We ran PET-OMat-S (machine-learned potential) on GdHgGa (space group P63/mmc, hexagonal) (-1% uniaxial deformation along [1-100]) and found that its energy relative to the unstrained cell is 0.741 meV/atom and its uniaxial stress, positive in tension is -1.034 GPa.